pristine monoclinic HfO2(-111), surface Hf atom (bonded to 6 O, and to Cl of the adsorbate; 1.3 Å below the adsorbate-free surface's top heavy atom; one of 2 alike) beside intact adsorbed MoOCl4, coverage 0.76 per nm² by PBEsol ΔSCF on r2SCAN+rVV10 geometries (remark: its lab check passed, but had no case like this; its calibration, in a metal, may not carry over; less sure for a transition metal in a compound) -> Hf 4f7/2 binding energy (referenced to the vacuum level of the adsorbate-free surface, calibrated to one measured line) 21.27 eV